O4 Pt1 Sn1(100) surface (Cmmm), 9.8 Å slab by DFT-HSE06 -> calculated band gap 0.52 eV
Au1 Cu2 Pd1 Sn2 (Imma) by DFT-PBEsol -> calculated band gap 0.00 eV